First-principles data

According to vdW-DF3-opt1, the (010) face of SnPb₅S₆ (C2/m, No. 12) (6.2 Å film) (remark: doubtful: it includes the strain energy of another functional's geometry) has a surface energy of 0.72 J/m2.

According to SevenNet-l3i5 (machine-learned potential), the (110) face of Al₄GaCo₅ (P4/mmm, No. 123) (6.0 Å film) has a surface energy of 1.74 J/m2.

According to rev-vdW-DF2, the (010) face of BiAgSrSe₃ (P2₁/m, No. 11) (6.3 Å film) (remark: doubtful: it includes the strain energy of another functional's geometry) has a surface energy of 0.71 J/m2.

At the HSE06 hybrid DFT level, the (101̄0) face of Nb₅Ta₄ (P3̄m1, No. 164) (8.0 Å film) (remark: doubtful: it includes the strain energy of another functional's geometry) shows a surface energy of 2.66 J/m2.

At the r2SCAN meta-GGA level, the (110) face of CuKH₂ (C2/m, No. 12) (4.2 Å film) shows a surface energy of 0.41 J/m2.

At the HISS level, the (110) face of AuNiTaTi (P4mm, No. 99) (9.0 Å film) (remark: doubtful: it includes the strain energy of another functional's geometry) shows a surface energy of 2.30 J/m2.

At the r2SCAN meta-GGA level, the (10-10) surface of La3RhNi2Sn3 (P-62m) (19.2 Å film) shows a surface energy of 1.14 J/m2.

At the DFT-LDA level, the (101) surface of Ba3Mg2 (P4/mmm) (8.4 Å film) (remark: doubtful: it includes the strain energy of another functional's geometry) shows a surface energy of 0.73 J/m2.

According to vdW-DF2, the (110) surface of CoAgCu (C2/m) (10.1 Å film) (remark: doubtful: it includes the strain energy of another functional's geometry) has a surface energy of 0.90 J/m2.

According to vdW-DF3-opt2, the (100) surface of SrTiN2 (P4/nmm) (9.6 Å film) (remark: doubtful: it includes the strain energy of another functional's geometry) has a surface energy of 1.46 J/m2.

At the DFT (PBEsol) level, the (10-10) surface of MgCu2In (P63/mmc) (11.3 Å film) shows a surface energy of 1.45 J/m2.

At the DFT (PBEsol) level, the (100) face of FeRuSi (Cmcm, No. 63) (3.8 Å film) shows a surface energy of 2.52 J/m2.

At the HSE06 hybrid DFT level, the (112̄0) face of AuBa₂P (R3m, No. 160) (4.6 Å film) shows a surface energy of 0.47 J/m2.

At the HSE06 hybrid DFT level, the (001) face of AlGaIn₂Se₆ (C2/c, No. 15) (5.3 Å film) shows a surface energy of 0.09 J/m2.

At the r2SCAN meta-GGA level, the (11-20) surface of ScAl2 (P6/mmm) (6.7 Å film) shows a surface energy of 1.40 J/m2.